Hf0.5Zr0.5O2 with the monoclinic P21/c structure, Al acceptors on 6.25% of the cation sublattice, O-site vacancies (1.56%) providing charge compensation, Hf15Zr15Al2O63 SQS supercell, one configuration, matched to the polar phase's (001) plane at +2% biaxial strain, own lowest-energy orientation
functional: DFT-LDA
remark: not checked against measurements
short lattice constant of the pseudocubic cell: 5.075 Å
intermediate pseudocubic lattice parameter: 5.077 Å
largest of the three pseudocubic cell lengths: 5.282 Å

P42/nmc tetragonal Hf0.75Zr0.25O2, Sr on 6.25% of cation sites, compensating O vacancies on 3.12% of O sites, no applied stress, one SQS realization with cell contents Hf23Zr7Sr2O62
functional: DFT-LDA
remark: not checked against measurements; the tetragonal cell is distorted, and is tetragonal only on average
short lattice constant of the pseudocubic cell: 5.056 Å
intermediate pseudocubic lattice parameter: 5.064 Å
largest of the three pseudocubic cell lengths: 5.100 Å

Y/Ta-codoped HfO2 in the antipolar Pbca phase, 12.5 cation% Y and 12.5 cation% Ta, no applied stress, one SQS realization with cell contents Hf24Y4Ta4O64
functional: r²SCAN
remark: not checked against measurements
short lattice constant of the pseudocubic cell: 5.028 Å
intermediate pseudocubic lattice parameter: 5.087 Å
largest of the three pseudocubic cell lengths: 5.241 Å

tetragonal HfO2 in P42/nmc with Si on 12.5% of cation sites, dopants filling adjacent cation planes in sequence, normal to c of the polar phase, supercell of Hf28Si4O64, σij = 0 for all components
functional: GGA-PBEsol
remark: not checked against measurements; the tetragonal cell is distorted, and is tetragonal only on average
short lattice constant of the pseudocubic cell: 4.994 Å
intermediate pseudocubic lattice parameter: 4.996 Å
largest of the three pseudocubic cell lengths: 5.209 Å

tetragonal (P42/nmc) ZrO2 doped with 12.5 at.% Ce (cation basis), Zr28Ce4O64 SQS supercell, one configuration, matched to the polar phase's (111) plane at 0% biaxial strain, own lowest-energy orientation
functional: GGA-PBEsol
remark: not checked against measurements
short lattice constant of the pseudocubic cell: 5.113 Å
intermediate pseudocubic lattice parameter: 5.119 Å
largest of the three pseudocubic cell lengths: 5.222 Å

tetragonal (P42/nmc) ZrO2 with Nd on 6.25% of the cation sites and compensating vacancies on 1.56% of the O sites, clamped to the polar phase's (111) plane at 0% biaxial strain, in its own lowest orientation, one quasi-random Zr30Nd2O63 cell
functional: r²SCAN
remark: not checked against measurements; the tetragonal cell is distorted, and is tetragonal only on average
short lattice constant of the pseudocubic cell: 5.126 Å
intermediate pseudocubic lattice parameter: 5.152 Å
largest of the three pseudocubic cell lengths: 5.222 Å

P42/nmc tetragonal Hf0.5Zr0.5O2, Lu on 18.8% of cation sites, compensating O vacancies on 4.69% of O sites, no applied stress, one SQS realization with cell contents Hf13Zr13Lu6O61
functional: GGA-PBEsol
remark: not checked against measurements; nearer to cubic than to tetragonal
short lattice constant of the pseudocubic cell: 5.097 Å
intermediate pseudocubic lattice parameter: 5.107 Å
largest of the three pseudocubic cell lengths: 5.110 Å

Hf0.5Zr0.5O2 with the monoclinic P21/c structure, Ba acceptors on 3.12% of the cation sublattice, O-site vacancies (1.56%) providing charge compensation, Zr16Hf15BaO63 SQS supercell, one configuration, matched to the polar phase's (111) plane at 0% biaxial strain, own lowest-energy orientation
functional: GGA-PBEsol
remark: not checked against measurements
short lattice constant of the pseudocubic cell: 5.102 Å
intermediate pseudocubic lattice parameter: 5.195 Å
largest of the three pseudocubic cell lengths: 5.387 Å

P42/nmc tetragonal Hf0.5Zr0.5O2, Ba on 6.25% of cation sites, compensating O vacancies on 3.12% of O sites, no applied stress, one SQS realization with cell contents Hf15Zr15Ba2O62
functional: r2SCAN+rVV10
remark: not checked against measurements; the tetragonal cell is distorted, and is tetragonal only on average
short lattice constant of the pseudocubic cell: 5.116 Å
intermediate pseudocubic lattice parameter: 5.137 Å
largest of the three pseudocubic cell lengths: 5.197 Å

gadolinium and titanium co-doped monoclinic ZrO2 (P21/c) on 12.5% and 6.25% of cation sites respectively, with 3.12% of O sites vacant for charge compensation, no applied stress, one SQS realization with cell contents Zr26Gd4Ti2O62
functional: GGA-PBEsol
remark: not checked against measurements
short lattice constant of the pseudocubic cell: 5.175 Å
intermediate pseudocubic lattice parameter: 5.238 Å
largest of the three pseudocubic cell lengths: 5.292 Å

non-polar orthorhombic (Pbcn) Hf0.5Zr0.5O2 with Sn on 12.5% of the cation sites, stress-free, one quasi-random Hf14Zr14Sn4O64 cell
functional: r2SCAN+rVV10
remark: not checked against measurements
short lattice constant of the pseudocubic cell: 4.936 Å
intermediate pseudocubic lattice parameter: 5.199 Å
largest of the three pseudocubic cell lengths: 5.683 Å

antipolar Pbca-HfO2 with 6.25% of the host cations replaced by carbon, no applied stress, one SQS realization with cell contents Hf30C2O64
functional: r2SCAN+rVV10
remark: not checked against measurements
short lattice constant of the pseudocubic cell: 5.006 Å
intermediate pseudocubic lattice parameter: 5.056 Å
largest of the three pseudocubic cell lengths: 5.208 Å

P42/nmc tetragonal HfO2, Y on 6.25% of cation sites, compensating O vacancies on 1.56% of O sites, Hf30Y2O63 SQS supercell, one configuration, matched to the polar phase's (001) plane at +3% biaxial strain, own lowest-energy orientation
functional: r2SCAN+rVV10
remark: not checked against measurements; the tetragonal cell is distorted, and is tetragonal only on average
short lattice constant of the pseudocubic cell: 5.051 Å
intermediate pseudocubic lattice parameter: 5.185 Å
largest of the three pseudocubic cell lengths: 5.402 Å

HfO2, orthorhombic, space group Pbcn (No. 60), film constrained in plane to the (001) net of the polar phase, biaxially strained by -2%, in its own energetically favored orientation
functional: r²SCAN
remark: not checked against measurements
short lattice constant of the pseudocubic cell: 4.929 Å
intermediate pseudocubic lattice parameter: 5.142 Å
largest of the three pseudocubic cell lengths: 5.750 Å

vacancy-compensated Gd-doped ZrO2 in the antipolar Pbca structure, 12.5% Gd on cation sites, 3.12% V_O on O sites, no applied stress, one SQS realization with cell contents Zr28Gd4O62
functional: r2SCAN+rVV10
remark: not checked against measurements
short lattice constant of the pseudocubic cell: 5.091 Å
intermediate pseudocubic lattice parameter: 5.153 Å
largest of the three pseudocubic cell lengths: 5.284 Å

monoclinic (P21/c) ZrO2 with Y on 3.12% of the cation sites and Nb on 3.12% of the cation sites, stress-free, one quasi-random Zr30YNbO64 cell
functional: DFT-LDA
remark: not checked against measurements
short lattice constant of the pseudocubic cell: 5.088 Å
intermediate pseudocubic lattice parameter: 5.185 Å
largest of the three pseudocubic cell lengths: 5.238 Å

zirconium-substituted P21/c HfO2 (50% of cation sites) with the dopants filling adjacent cation planes in turn, the planes stacked along the polar phase's b axis, supercell of Hf16Zr16O64, σij = 0 for all components
functional: HSE
short lattice constant of the pseudocubic cell: 5.139 Å
intermediate pseudocubic lattice parameter: 5.185 Å
largest of the three pseudocubic cell lengths: 5.313 Å

monoclinic ZrO2, space group P21/c, with Ce substituted on 9.38% of the cation sublattice, no applied stress, one SQS realization with cell contents Zr29Ce3O64
functional: DFT-LDA
short lattice constant of the pseudocubic cell: 5.132 Å
intermediate pseudocubic lattice parameter: 5.208 Å
largest of the three pseudocubic cell lengths: 5.276 Å

t-phase (P42/nmc) ZrO2 with Y dopants on 6.25% of cation sites and both compensating (1.56%) and uncompensated (3.12%) vacancies on the O sublattice, no applied stress, one SQS realization with cell contents Zr30Y2O61
functional: r²SCAN
remark: not checked against measurements
short lattice constant of the pseudocubic cell: 5.102 Å
intermediate pseudocubic lattice parameter: 5.113 Å
largest of the three pseudocubic cell lengths: 5.192 Å

antipolar orthorhombic (Pbca) Hf0.5Zr0.5O2 with Si on 3.12% of the cation sites and uncompensated vacancies on 1.56% of the O sites, stress-free, one quasi-random Zr16Hf15SiO63 cell
functional: GGA-PBEsol
remark: not checked against measurements
short lattice constant of the pseudocubic cell: 4.993 Å
intermediate pseudocubic lattice parameter: 5.042 Å
largest of the three pseudocubic cell lengths: 5.220 Å

antipolar orthorhombic (Pbca) Hf0.5Zr0.5O2 with Ti on 3.12% of the cation sites, stress-free, one quasi-random Zr16Hf15TiO64 cell
functional: r2SCAN+rVV10
remark: not checked against measurements
short lattice constant of the pseudocubic cell: 5.002 Å
intermediate pseudocubic lattice parameter: 5.058 Å
largest of the three pseudocubic cell lengths: 5.232 Å

polar orthorhombic (Pca21) HfO2 with Ce on 6.25% of the cation sites, clamped to the polar phase's (001) plane at +2% biaxial strain, in its own lowest orientation, one quasi-random Hf30Ce2O64 cell
functional: GGA-PBEsol
remark: not checked against measurements
short lattice constant of the pseudocubic cell: 4.983 Å
intermediate pseudocubic lattice parameter: 5.146 Å
largest of the three pseudocubic cell lengths: 5.352 Å

P21/c Hf0.5Zr0.5O2 with 6.25% of the cations replaced by Ga and 6.25% by Ta, no applied stress, one SQS realization with cell contents Hf14Zr14Ga2Ta2O64
functional: DFT-LDA
remark: not checked against measurements
short lattice constant of the pseudocubic cell: 5.046 Å
intermediate pseudocubic lattice parameter: 5.122 Å
largest of the three pseudocubic cell lengths: 5.229 Å

vacancy-compensated Sr-doped ZrO2 in the antipolar Pbca structure, 3.12% Sr on cation sites, 1.56% V_O on O sites, no applied stress, one SQS realization with cell contents Zr31SrO63
functional: r2SCAN+rVV10
remark: not checked against measurements
short lattice constant of the pseudocubic cell: 5.038 Å
intermediate pseudocubic lattice parameter: 5.111 Å
largest of the three pseudocubic cell lengths: 5.273 Å